When the Sc 2p core level of ScCo (space group Pm-3m) (reference: scandium, in space group 194) is calculated with r²SCAN, the E_B referred to the Fermi level is 398.06 eV, the ΔBE is -0.24 eV, the core-level shift in the initial-state approximation is -0.82 eV and the final-state screening contribution to the chemical shift is 0.57 eV.